Computed values

bare GaN(10-10), surface Ga atom (bonded to 3 N, and to N of the adsorbate; level with the adsorbate-free surface's top heavy atom; Ga-N 1.92 to 1.96 Å, Ga-adsorbate N 1.96 Å) beside intact adsorbed Sn(NMe2)4, coverage 1.01 per nm²
functional: r2SCAN ΔSCF on r2SCAN+rVV10 geometries
remark: its lab check passed, but had no case like this
core-level Ga 2p3/2 binding-energy shift (relative to the substrate's own line): 0.42 eV
initial-state part of the Ga 2p3/2 shift (relative to the substrate's own line): 0.35 eV
final-state (screening) part of the Ga 2p3/2 shift (relative to the substrate's own line): 0.07 eV

bare GaAs(110), surface Ga atom (bonded to 3 As, and to Co of the adsorbate; 0.3 Å below the adsorbate-free surface's top heavy atom) beside intact adsorbed CoCp(CO)2, coverage 0.74 per nm²
functional: r2SCAN ΔSCF on r2SCAN+rVV10 geometries
remark: its lab check passed, but had no case like this
core-level Ga 2p3/2 binding-energy shift (relative to the substrate's own line): 0.09 eV
initial-state part of the Ga 2p3/2 shift (relative to the substrate's own line): -0.05 eV
final-state (screening) part of the Ga 2p3/2 shift (relative to the substrate's own line): 0.14 eV

bare (010) β-Ga2O3, surface Ga atom (bonded to 3 O, and to Cl of the adsorbate; 0.2 Å below the adsorbate-free surface's top heavy atom; one of 2 alike) beside reacted BCl3 (split into BCl2 (on Ga and O) and Cl (on Ga)), coverage 0.73 per nm²
functional: r2SCAN ΔSCF on r2SCAN+rVV10 geometries
remark: its lab check passed, but had no case like this; the surface is metastable, as it has a lower form; other products may be lower
core-level Ga 2p3/2 binding-energy shift (relative to the substrate's own line): 0.09 eV
initial-state part of the Ga 2p3/2 shift (relative to the substrate's own line): 0.17 eV
final-state (screening) part of the Ga 2p3/2 shift (relative to the substrate's own line): -0.08 eV